First-principles data

We ran r2SCAN on orthorhombic Sc2InY2N5 (space group Immm, #71) and found that its density is 5.761 g/cm^3, its average nearest-neighbour interatomic distance is 2.310 Å, its unit-cell parameter a is 3.327 Å, its b-axis lattice constant is 4.711 Å, its c is 16.64 Å and its mean Y-site bond distance (CN = 6) is 2.377 Å.
When rhombohedral PbHgSeTe (space group R3m, #160) is calculated with PBEsol, the density is 9.191 g/cm^3, the average nearest-neighbour interatomic distance is 2.967 Å, the unit-cell parameter a is 4.312 Å, the c is 20.68 Å and the mean Hg-site bond distance (CN = 6) is 2.963 Å.
We ran PBE+D3(BJ) on AuBiO2 (space group P3m1) and found that its density is 10.20 g/cm^3, its average nearest-neighbour interatomic distance is 2.232 Å, its c is 5.120 Å and its avg. 1NN shell distance (O site) is 2.333 Å.
We ran PBE on cubic Ge5C3 (space group P-43m, #215) (uniaxially strained by -2% along [001]) and found that its density is 5.627 g/cm^3, its average nearest-neighbour interatomic distance is 2.099 Å, its d_min(Ge–first shell) is 2.070 Å, its longest Ge–neighbour distance in the first coordination sphere is 2.285 Å and its average strain perpendicular to the loading direction is 0.549 %.